A surface Si atom (bonded to 3 O, and to F of the adsorbate; 1.5 Å below the adsorbate-free surface's top heavy atom) beside reacted F2 (split into 2 × F (on Si)) on SiO2 (amorphous, dried, strained and exposed Si, free OH: 1.4/nm²) (adsorbed at an areal density of 0.69/nm²) was studied in PBEsol ΔSCF on r2SCAN+rVV10 geometries (remark: its lab check passed, but had no case like this; one small patch, and a learned potential made the glass; the surface is metastable, as it has a lower form; other products may be lower), where its core-level Si 2p3/2 binding energy (from the vacuum level of the adsorbate-free surface, calibrated to one measured line) equals 109.29 eV and its core-level Si 2p3/2 binding-energy shift (relative to the substrate's own line) equals 0.72 eV.
A surface Si atom (bonded to 3 Si, and to O of the adsorbate; 0.4 Å below the adsorbate-free surface's top heavy atom) beside reacted AlMe2(OiPr) (split into C4H10AlO (on Si) and CH3 (on Si)) on bare Si(100) in the p(2×2) buckled-dimer reconstruction (adsorbed at an areal density of 0.85/nm²) was studied in HSE06 ΔSCF on r2SCAN+rVV10 geometries (remark: its lab check passed, but had no case like this; other products may be lower), where its core-level Si 2p3/2 binding energy (from the vacuum level of the adsorbate-free surface, calibrated to one measured line) equals 105.29 eV and its core-level Si 2p3/2 binding-energy shift (relative to the substrate's own line) equals 1.00 eV.
A surface Si atom (bonded to 3 Co and 2 Si, and to O of the adsorbate; 0.1 Å above the adsorbate-free surface's top heavy atom) beside intact adsorbed hexafluoroacetylacetone (enol) on (111)-oriented CoSi2 with a bare surface ending in the atomic planes Si, Co, Si (adsorbed at an areal density of 0.91/nm²) was studied in r2SCAN ΔSCF on r2SCAN+rVV10 geometries (remark: its lab check passed, but had no case like this), where its core-level Si 2p3/2 binding energy (from the Fermi level, calibrated to one measured line) equals 99.80 eV, its core-level Si 2p3/2 binding-energy shift (relative to the substrate's own line) equals 0.41 eV, its initial-state part of the Si 2p3/2 shift (relative to the substrate's own line) equals 0.31 eV and its final-state (screening) part of the Si 2p3/2 shift (relative to the substrate's own line) equals 0.10 eV.
A surface Si atom (bonded to 4 Ni and Si, and to Si of the adsorbate; 0.1 Å above the adsorbate-free surface's top heavy atom) beside reacted SiH2Cl2 (split into ClH2Si (on Ni and Si) and Cl (on Si)) on bare, unpassivated NiSi(010) (space group No. 62, Pnma setting, b shortest) (adsorbed at an areal density of 0.89/nm²) was studied in PBEsol ΔSCF on r2SCAN+rVV10 geometries (remark: its lab check passed, but had no case like this; the thin slab distorts; the surface is metastable, as it has a lower form; other products may be lower), where its core-level Si 2p3/2 binding energy (from the Fermi level, calibrated to one measured line) equals 99.37 eV and its core-level Si 2p3/2 binding-energy shift (relative to the substrate's own line) equals -0.39 eV.